Simulation summary

SnLiCsBr<sub>2</sub>Cl<sub>4</sub> (C2) by HSE06 -> mean distance from Cl to its 2 nearest neighbours 2.504 Å, mean distance from Br to its 2 nearest neighbours 2.737 Å